{"formula": "CaCu2Ge2", "sg": "I4/mmm", "case": "r2SCAN structure", "xc": "r²SCAN + Boltzmann transport with a constant mean free path", "remark": "not checked against measurements", "relative resistivity change in a transverse magnetic field (orbital effect, averaged over three axes, B times mean free path of 100 T nm) [%]": 0.62, "relative resistivity change in a transverse magnetic field (orbital effect, averaged over three axes, B times mean free path of 1000 T nm) [%]": 21, "orbital contribution to the longitudinal magnetoresistance at Bλ = 100 T nm, averaged over x, y and z [%]": 0.21, "orbital contribution to the longitudinal magnetoresistance at Bλ = 1000 T nm, averaged over x, y and z [%]": 8.1}
{"formula": "beta-trisilicon tetranitride", "case": "nearest-neighbor B_Si–P_Si pair, charge 0, C1 symmetry, atom: the defect's B, with 4 N as neighbours", "xc": "r2SCAN", "on-site force constant along the stiffest axis (all other atoms fixed) [eV/Å²]": 21.9, "middle eigenvalue of the on-site force-constant matrix with all other atoms held fixed [eV/Å²]": 21.4, "self-force constant along the softest principal axis with the rest of the lattice frozen [eV/Å²]": 13.5}
{"formula": "Zr substituting for Ni at the Σ9 (221)[1-10] symmetric tilt grain boundary in CsCl-type NiAl", "case": "most stable site, one solute atom per 0.74 nm²", "xc": "r2SCAN", "remark": "a lower, rearranged form isn't counted", "solute-to-nearest-Ni distance for the Zr solute [Å]": 2.56, "solute-to-nearest-Al distance for the Zr solute [Å]": 2.66, "Bader charge on the Zr solute atom [e]": 1.00, "V_Vor(Zr solute) [Å^3]": 14.1}
{"formula": "the 180° domain wall on (010) in polar orthorhombic (Pca21) HfO2", "case": "with the tetragonal pattern reversed and the polar layers shifted by half a cell, strained across the polar axis by 0% along a and +3% along b", "xc": "r²SCAN+rVV10", "Hf mean bond length (domain interior) [Å]": 2.157, "mean bond length of Hf at the wall [Å]": 2.167, "average Hf bond length at the saddle point of domain-wall motion [Å]": 2.192}
{"formula": "atomic H adsorbed on TiN(111), with a full layer of NH in the places of the next N", "case": "coverage of 1.08 nm⁻²", "xc": "r²SCAN+rVV10", "remark": "an idealized termination", "adsorbate net charge from Bader analysis [e]": 0.38, "work function change upon adsorption [eV]": -0.12, "absolute Hirshfeld spin moment of the adsorbate [μB]": 0.00}
{"formula": "antipolar orthorhombic (Pbca) HfO2 with Sr on 3.12% of the cation sites and compensating vacancies on 1.56% of the O sites", "case": "clamped to the polar phase's (111) plane at +2% biaxial strain, in its own lowest orientation, one quasi-random Hf31SrO63 cell", "xc": "LDA", "remark": "not checked against measurements", "shortest pseudocubic lattice parameter [Å]": 5.017, "intermediate pseudocubic lattice parameter [Å]": 5.061, "longest edge of the pseudocubic cell [Å]": 5.235}
{"formula": "gaseous zirconium tetrachloride (ZrCl4)", "case": "Cl atom (bonded to Zr; one of 4 alike), free gas-phase molecule", "xc": "r²SCAN on r²SCAN+rVV10 geometries", "atoms-in-molecules (AIM) charge on Cl in the ground state [e]": -0.58, "Bader charge on Cl in the core-hole state, including the charge of the hole [e]": 0.12}
{"formula": "α-quartz silicon(IV) oxide", "sg": "P3_221, no. 154", "case": "nearest-neighbor H_i–O_i pair, charge state +1", "xc": "r2SCAN", "remark": "such values missed their lab check", "initial-state ΔBE(O 1s) vs. defect-free crystal (single atom at r = 0.5 Å from defect center) [eV]": 3.70, "initial-state ΔBE(O 1s) vs. defect-free crystal (single atom at r = 1.7 Å from defect center) [eV]": 4.75, "initial-state ΔBE(O 1s) vs. defect-free crystal (single atom at r = 2.1 Å from defect center) [eV]": 1.38, "initial-state ΔBE(O 1s) vs. defect-free crystal (single atom at r = 2.4 Å from defect center) [eV]": 0.90, "initial-state ΔBE(O 1s) vs. defect-free crystal (single atom at r = 2.6 Å from defect center) [eV]": 1.30, "initial-state ΔBE(O 1s) vs. defect-free crystal (single atom at r = 2.9 Å from defect center) [eV]": 1.29}
{"formula": "a-InGaZnO4 at a low density of 5.53 g/cm³", "case": "O atom (bonded to 1 In and 2 Zn; 3.10 Å from the defect) at an O vacancy (charge +2; the missing O was bonded to 1 In, 2 Ga and 1 Zn; nearest metals In at 2.4 Å, Ga at 2.5 Å, Zn at 2.5 Å, Ga at 2.7 Å and Ga at 3.3 Å)", "xc": "r2SCAN", "remark": "such values missed their lab check; a learned potential made the glass", "C_Q(¹⁷O) [MHz]": 5.68, "EFG tensor asymmetry": 0.52}
{"formula": "P42/nmc-phase ZrO2 with 6.25% Ge cation substitution and uncompensated vacancies on 3.12% of the O sites", "case": "relaxed lattice parameters and positions (zero stress), one Zr30Ge2O62 SQS, no configurational averaging", "xc": "PBEsol", "remark": "not checked against measurements", "shortest pseudocubic lattice parameter [Å]": 5.071, "intermediate pseudocubic lattice parameter [Å]": 5.073, "longest edge of the pseudocubic cell [Å]": 5.169}
{"formula": "CH3NCCH2 adsorbed on the Al-terminated RuAl(100) surface", "xc": "rev-vdW-DF2", "zero-point energy change on adsorption (ΔZPE) [eV]": 0.06, "q_ads (Bader) [e]": -1.64, "work function shift on adsorption at 1 adsorbate per 1.07 nm² [eV]": 0.10, "highest-frequency harmonic mode of the adsorbate [cm^-1]": 3035}
{"formula": "Br-substituted AlN(0001) (1.0 NH2 replaced per nm², top Al initially 75% NH2-capped and 25% NH3-capped)", "case": "1.00 nm² surface cell", "xc": "HSE06//r²SCAN+rVV10", "remark": "the polar slab has an unscreened field", "E_VBM − E_vac for the upper half of the slab [eV]": -6.14, "conduction band edge of the slab's upper half on the absolute (vacuum) scale [eV]": -1.10}